DD-PBE0 on HSE06 geometries predicts that hafnium-site tantalum complexed with hafnium-site calcium (TaHf–CaHf) in monoclinic HfO<sub>2</sub> in P2<sub>1</sub>/c (charge -2, spin 1/2, about C1 symmetry, nucleus: Ta with 7 O at 1.96 to 2.26 Å, part of the defect and with the most spin) (remark: transition-metal guests' couplings missed their lab check; the orbital term is left out, and may be large; the isotropic part lacks core polarization) has a ¹⁸¹Ta anisotropic hyperfine parameter b (A∥ = a + 2b) of -71.3 MHz.
r2SCAN+rVV10 predicts that the band of the N-H stretch of weakly hydrogen-bonded NH bonded to two Si (one mode per cell) at the reacting site before the step N-HfCl3* + N2H4 → N-HfCl2(NHNH2)* + HCl (earlier: HfCl4 binds at N-H and loses Cl as HCl) on β-Si3N4(0001) with 6.0 NH2 and 6.0 NH per nm² (1.5 nm² cell) has a d<sub>avg</sub> of the bonds involved in the stretching mode of 1.023 Å, a Cartesian harmonic force constant k coupling the two atoms along their bond of 37.6 eV/Å² and a hydrogen-to-nitrogen distance in the hydrogen bond of 2.26 Å.
r2SCAN ΔSCF on r2SCAN+rVV10 geometries predicts that an As atom (bonded to 3 H, and to Ti of the surface) of intact adsorbed AsH3 on clean anatase-TiO<sub>2</sub>(101) slab (surface coverage 0.86 nm⁻²) (remark: its lab check passed, but had no case like this; its calibration, in a metal, may not carry over) has an As 3d5/2 BE (vs. E<sub>vac</sub> of the adsorbate-free surface, one-point calibration to experiment) of 48.52 eV.
hybrid DFT (HSE06) predicts that Ti on Zn's site in zinc-blende ZnS in F-43m (remark: this method missed its lab check on levels) has a photoluminescence linewidth at room temperature for recombination of a valence-band hole with the defect in charge state 0 of 0.35 eV.
hybrid DFT (HSE06) predicts that an As vacancy with added 2 F near the interface of Al2O3 on Ga-terminated GaAs(001) (1.7 Å into the GaAs from interface 1, the upper cation-terminated (001) face of GaAs against Al2O3) (remark: one site in one model; this method missed its lab check) has an isotropic part of the 69Ga hyperfine tensor at the atom with the largest spin, charge state 0 of 2287.8 MHz.
r2SCAN+rVV10 predicts that a neutral As atom on P's site in bare GaP(110) surface (lateral cell area of 1.25 nm²) has a q<sub>Bader</sub>(As), first atomic layer of -0.62 e, a Bader charge of the As atom in the second atomic layer of -0.78 e, a Bader charge of the As atom in the third atomic layer of -0.80 e, an atoms-in-molecules charge of As, fourth atomic layer of -0.78 e and a q(As) from Bader partitioning, layer 6 of -0.79 e.
DFT (r2SCAN) predicts that 1L In<sub>2</sub>Se<sub>2</sub>Te (α-In<sub>2</sub>Se<sub>3</sub> prototype, bottom→top Se-In-Te-In-Se) (in a form that is polar, but stacked as AbBaC, on its own relaxed lattice) (remark: not checked against measurements) has an energy relative to the polar phase of 1.35 meV per 5-atom cell.
RPBE + harmonic transition-state theory predicts that interstitial helium (He<sub>i</sub>) diffusion in hexagonal Co in P6<sub>3</sub>/mmc (ferromagnetic, in the slowest direction, within the (001) plane) (remark: not checked against measurements; rough, as the barrier is comparable to kT; most of the impurity would be trapped at vacancies, so a measured diffusivity would be lower) has a log10 diffusivity (m²/s, T = 100 °C) of -8.5, a log10 diffusivity (m²/s, T = 400 °C) of -7.7, a log10 diffusivity (m²/s, T = 800 °C) of -7.4, an activation energy for diffusion from the Arrhenius slope at 400 °C of 0.13 eV and a log₁₀ of the diffusivity prefactor in m²/s at 400 °C of -6.8.
HISS predicts that substitutional indium complexed with substitutional gallium (InGe–GaGe) in diamond-cubic Ge in Fd-3m (spin state with total moment 0 μB for defect charge 0 and 1 μB for defect charge -1) (remark: the pair isn't bound at some charges; such values missed their lab check) has a relaxation energy in charge state 0, from the equilibrium geometry of charge state -1 of 0.15 eV, a Huang–Rhys factor on the q = 0 potential energy surface, starting from the q = -1 structure of 12, a ħω_eff, charge state q = 0, along the 0/-1 configuration coordinate of 13 meV, a relaxation energy in charge state -1, from the equilibrium geometry of charge state 0 of 0.25 eV, a Huang–Rhys factor on the q = -1 potential energy surface, starting from the q = 0 structure of 13 and a ħω_eff, charge state q = -1, along the 0/-1 configuration coordinate of 19 meV.
DD-r2SCAN predicts that gallium-site gold (AuGa) in CuAu-type In<sub>0.5</sub>Ga<sub>0.5</sub>As (spin state with total moment 0 μB for defect charge 0 and 1 μB for defect charge -1) (remark: the spin is unsure; such barriers missed their lab check, and real ones can be far lower) has an electron capture barrier E<sub>b</sub> (classical, CCD, initial charge state q = 0) of 0.17 eV, a nonradiative electron capture barrier in the Marcus approximation, charge state 0 before capture of 0.20 eV and a Marcus-theory energy barrier to hole capture, initial charge -1 of 0.22 eV.
DFT-LDA predicts that anatase-phase TiO<sub>2</sub> with 1 Gd substituted for Ti and 1 H inserted interstitially in a cell of 16 formula units (stress-free P1 structure, lowest-energy arrangement identified, parent anatase axes, a ≤ b) (remark: not checked against measurements; functionals disagree on whether it's polar; includes local shifts around the defects) has a polar displacement parallel to a averaged over titanium sites of 0.007 Å, a mean polar displacement Δ_Ti along b of 0.001 Å and a mean Ti polar displacement ⟨u<sub>c</sub>⟩ of 0.005 Å.
RPBE//rev-vdW-DF2 gives Ru(PF<sub>3</sub>)* on CsCl-structured RuSi(110), Ru/Si-terminated, precovered with 14.4 Si nm⁻² (lateral cell area: 0.97 nm²) (remark: the same calculation in rev-vdW-DF2 missed its lab check on clean surfaces; an adsorbed state may be short-lived) a ΔE<sub>form</sub> (ref. Ru(s), HF(g), PH<sub>3</sub>(g), H<sub>2</sub>(g)) of -2.84 eV and a ΔΔE_ads vs. clean surface (positive = weaker binding) of -2.30 eV.
harmonic transition-state theory on optB88-vdW//rev-vdW-DF2 predicts that the reaction Ru(CH2CHCHCH2)(PhEt)* → Ru(CH2CHCHCH)(PhEt)* + H* on Ru(10-11) (PhEt: ethylbenzene) (remark: the same calculation in rev-vdW-DF2 missed its lab check on barriers) has a log10 of the site-normalized backward rate constant in s⁻¹ at unit coverages, 300 °C of 9.6.
DFT (r2SCAN) predicts that Ca in the Σ5 (001) twist grain boundary of BCC Mo (most stable solute configuration, Γ = 1/0.99 atoms/nm²) has a closest Ca-Mo separation at the solute atom of 2.79 Å, a Bader charge of the Ca solute of 1.14 e and a volume of the Voronoi polyhedron around the Ca solute of 19.0 Å^3.
DFT (r2SCAN) gives an In atom (bonded to 6 O; 3.70 Å from the defect) at an O vacancy holding two H (charge +2; as one H on metal and a hydroxyl; the missing O was bonded to 1 In and 2 Ga; nearest metals Ga at 1.9 Å, In at 2.1 Å, Ga at 2.5 Å, In at 3.1 Å and Ga at 3.5 Å) in amorphous phase of In-Ga-Zn-O with 2:3:1 cation stoichiometry (remark: not checked against measurements; a learned potential made the glass; without the cell's charged background, about 0.2 eV higher per unit of positive charge; with the core hole its sign may differ) an initial-state In 1s binding energy relative to the average for indium in the defect-free film of 0.43 eV and a defect-induced initial-state shift in the In 1s binding energy of the same atom of 0.34 eV.
ωB97M-V/SMD//B3LYP-D4 gives the third transition state in the aqueous cleavage of the Si-Si bond of Si(SiH3)2(OH)-SiH3 (a cluster model of silicon) by OH⁻ (no further explicit waters, etchant at 1 mol/L, associative path; at this point: H transfer) an IAO atomic charge at the Si centre of 1.08 e and an IAO charge q(Si) of the leaving atom of -0.01 e.
LAK on r2SCAN geometries predicts that an In atom (bonded to 5 O; 3.92 Å from the defect) at interstitial H (charge +1; as a hydroxyl; nearest metals Zn at 2.4 Å, Ga at 2.4 Å, In at 2.4 Å, Zn at 2.6 Å and In at 2.7 Å) in amorphous phase of In-Ga-Zn-O with 2:1:3 cation stoichiometry (remark: such values missed their lab check, which had only other elements; a learned potential made the glass; includes a lasting rearrangement of the glass) has a C_Q (e²qQ/h) of ¹¹⁵In of -200 MHz.
r2SCAN+rVV10 gives a Wulff-shaped particle of α-PbO2-type (Pbcn) GeO2 (Δμ<sub>H2O</sub> = -1.5 eV (vs. the gas-phase H2O molecule, 0 K), using only bulk and surface energies) (remark: this method missed its lab check; rough under about 2 nm) an equivalent sphere diameter below which it is more stable than the rutile (P42/mnm) phase (at that phase's density) of 0.60 nm.
r2SCAN+rVV10 predicts that Ca/O co-substituted zinc-blende Al<sub>0.75</sub>Sc<sub>0.25</sub>N with cation-site Ca and anion-site O fractions of 4.17% and 4.17% respectively (unstressed, disorder represented by a single Al<sub>34</sub>Sc<sub>12</sub>Ca<sub>2</sub>N<sub>46</sub>O<sub>2</sub> quasirandom cell) (remark: not checked against measurements) has an E − E<sub>wz</sub> of 116.9 meV per formula unit.
DFT (r2SCAN) gives an O atom (bonded to 2 In and 2 Zn; 3.08 Å from the defect) at interstitial H (charge -1; as a hydroxyl; nearest metals Zn at 2.3 Å, In at 2.6 Å, In at 2.6 Å, Zn at 2.9 Å and In at 3.0 Å) in amorphous In-Ga-Zn oxide (In:Ga:Zn = 4:1:1) (remark: not checked against measurements; a learned potential made the glass; it may ionize in a larger cell; metals trap two of the electrons, and in HSE06 such forms are almost never as stable as charge +1; without the cell's charged background, about 0.2 eV higher per unit of positive charge; with the core hole its sign may differ) an initial-state O 1s binding energy relative to the average for oxygen in the defect-free film of 0.36 eV and a defect-induced initial-state shift in the O 1s binding energy of the same atom of 0.09 eV.
hybrid DFT (HSE06) predicts that oxygen-site nitrogen complexed with zirconium-site lanthanum (NO–LaZr) in zircon-type ZrSiO<sub>4</sub> (charge +1, spin 1/2, about C1 symmetry, nucleus: Zr with 7 O at 2.04 to 2.50 Å and 1 N at 2.26 Å, 2.26 Å from the atom with the most spin) (remark: a lower, rearranged state exists) has a N<sub>f</sub>↑ − N<sub>f</sub>↓ in the atom's PAW sphere of 0.001 electrons.
ωB97X-D3(BJ) gives gaseous La(NEtMe)2(OH)⁺ (doublet, cation of: bis(ethylmethylamido)(hydroxo)lanthanum) a Hirshfeld charge of the lanthanum atom of 0.94 e, a least positive Hirshfeld charge on one ethylmethylamido ligand of -0.06 e, a most positive Hirshfeld charge on one ethylmethylamido ligand of 0.40 e, a Hirshfeld charge on the hydroxyl group of -0.29 e, a spin population (Hirshfeld) of the lanthanum atom of 0.03 and a lowest Hirshfeld spin population on one ethylmethylamido ligand of 0.00.
rev-vdW-DF2//r2SCAN+rVV10 gives the ligand transfer F* + Ga(NMe2)3 → NMe2* + GaF(NMe2)2, which hands NMe2 to a top Si atom (originally bonded to 3 O and 1 F) on α-cristobalite SiO2(101) with 4.9 F per nm² (1.63 nm² cell) (remark: not checked against measurements) an adsorption energy of the reactant in the initial state, negative when bound of -0.49 eV, a reaction energy at infinite separation of both reactants and products of -0.08 eV, a reaction energy to the adsorbed products, referenced to the separated reactants, excluding desorption of -0.62 eV and an energy to desorb the gaseous product of 0.54 eV.
PBEsol on HSE06 geometries predicts that aluminum-site lithium complexed with aluminum-site germanium (LiAl–GeAl) in 2H-AlN (charge +1, spin 1, about C1 symmetry, nucleus: Al with 4 N at 1.86 to 1.89 Å, 1.89 Å from the atom with the most spin) (remark: the ground state is unsure; the isotropic part lacks core polarization) has an isotropic component of the aluminum-27 hyperfine interaction of -11.0 MHz and a b(²⁷Al) = (A<sub>∥</sub> − A<sub>iso</sub>)/2 of 0.34 MHz.
hybrid DFT (HSE06) predicts that interstitial hydrogen complexed with nitrogen-site oxygen (H<sub>i</sub>–O<sub>N</sub>) in alpha-GaN (total spin moment of 1 μB in the +1 charge state and 0 μB in the 0 charge state, with a metastable structure in the +1 charge state) (remark: one charge is never the lowest (negative U); the pair isn't bound at some charges; such values missed their lab check) has a FWHM at 0 K of the luminescence from electron capture by a centre of charge +1 of 0.57 eV.
HSE06 on r2SCAN geometries gives an In atom (neighbours O at 2.03, 2.04, 2.05 and 2.10 Å; nearest metal Ga at 3.14 Å; 2.17 Å from the defect) at an O vacancy (charge +2; the missing O was bonded to 3 In; nearest metals In at 2.2 Å, In at 2.3 Å, In at 2.4 Å, Ga at 3.6 Å and Ga at 3.8 Å) in amorphous InGaO_x (In/Ga = 3/1) (remark: such values missed their lab check, which had only other elements; a learned potential made the glass; includes a lasting rearrangement of the glass) a C_Q (e²qQ/h) of ¹¹⁵In of 191 MHz and an asymmetry parameter η of the electric field gradient tensor of 0.82.
ωB97X-D3(BJ) predicts that the addition channel of the gas-phase WOCl<sub>4</sub> + HF reaction leading to W(OH)Cl<sub>4</sub>F has an entropy of activation at 298 K with respect to the free reactants (singlet channel, 1 bar standard state) of -141.7 J/(mol K) and a ZPVE term in the enthalpy barrier for the singlet channel with respect to infinitely separated reactants of 0.0 kJ mol⁻¹.
HISS + transition-state theory with r2SCAN prefactors gives interstitial H in amorphous InGaZnO4 (168-atom sample no. 5) (remark: a learned potential made the glass; the activation energy is too high, to judge by measurements) a log10(D [cm²/s]) (q = +1, T = 100 °C) of -17.4 and a log10(D [cm²/s]) (q = +1, T = 200 °C) of -14.3.
HSE06-D3//r2SCAN+rVV10 gives SiMe3Cl adsorbed on 4H-SiC(000-1), with one H on each top C atom (coverage 1.02 per nm², intact) (remark: not checked against measurements) a binding energy to the surface (negative if bound) of -0.50 eV.
rev-vdW-DF2 predicts that subsurface interstitial S under the Rh(100) surface (1.7 S atoms/nm², most stable site 2.15 to 4.3 Å deep) has a frozen-host frequency of the lowest-lying of the three vibrational modes of the sulfur atom of 334 cm^-1, a middle of the three vibrational frequencies of S (host atoms fixed) of 336 cm^-1 and a wavenumber ν̃ of the highest of three localised sulfur vibrations in a static lattice of 434 cm^-1.
RPBE//rev-vdW-DF2 predicts that the surface reaction CH<sub>3</sub>N(CH)CH<sub>2</sub>_ads → CH<sub>3</sub>NCH<sub>2</sub>_ads + CH_ads over Pt(111) (remark: not checked against measurements) has a reaction energy E<sub>rxn</sub>, non-interacting separate adsorbates of 0.21 eV.
optB88-vdW//rev-vdW-DF2 gives adsorbed MoF<sub>6</sub> on the silicon-terminated (110) surface of Mo<sub>3</sub>Si already bearing 5.9 CH<sub>3</sub> per square nanometer (lateral cell area: 1.35 nm²) (remark: the same calculation in rev-vdW-DF2 missed its lab check on clean surfaces; the layer rearranges into a higher form than its reference, and a lower one may exist) a ΔE<sub>ads</sub> (negative for stable adsorption) of -1.86 eV and a ΔΔE_ads vs. clean surface (positive = weaker binding) of 0.36 eV.